Calculated properties

* Al3N2As (space group P3m1), on the lattice of Al3N2P: GGA-PBE average nearest-neighbor distance 1.968 angstrom, average distance from the As site to its 4 nearest neighbors 2.344 angstrom
* NbCrN (space group P4/nmm), -1.5% biaxial strain in the (001) plane, other dimensions held: GGA-PBE average nearest-neighbor distance 2.064 angstrom, minimum first-shell distance around N 2.034 angstrom, longest N bond length in the first coordination shell 2.320 angstrom
* Ga2ScSbSe2Te4, isolated sheet: GGA-PBE average nearest-neighbor distance 2.756 angstrom, distance between the outermost atomic planes 6.974 angstrom, unit cell dimension a 3.940 angstrom, b-axis length 7.204 angstrom, mean first-shell distance at the Ga site 2.780 angstrom
* Ga2SbBN4 (space group P-6m2), on the lattice of Ga2AlBN4: rev-vdW-DF2 average nearest-neighbor distance 1.772 angstrom, average distance from the Sb site to its 3 nearest neighbors 1.767 angstrom
* arsenic(III) telluride, isolated sheet, +1.6% biaxial strain in its plane: GGA-PBEsol average nearest-neighbor distance 2.719 angstrom, distance between the outermost atomic planes 5.891 angstrom, minimum first-shell distance around Te 2.635 angstrom, longest Te bond length in the first coordination shell 3.230 angstrom
* 2H-tin(IV) sulfide (space group P-3m1), -2.4% biaxial strain in the (0001) plane, other dimensions held: PBE+D3(BJ) average nearest-neighbor distance 2.557 angstrom, minimum first-shell distance around Sn 2.557 angstrom, longest Sn bond length in the first coordination shell 2.557 angstrom
* Ta2O5 (space group Cmmm), +1% biaxial strain in the (001) plane, other dimensions held: GGA-PBEsol average nearest-neighbor distance 1.950 angstrom, minimum first-shell distance around Ta 1.921 angstrom, longest Ta bond length in the first coordination shell 2.217 angstrom
* Pt3Sb2Se2 (space group I213), on the lattice of Pt3Bi2Se2: GGA-PBE average nearest-neighbor distance 2.570 angstrom, average distance from the Sb site to its 6 nearest neighbors 2.978 angstrom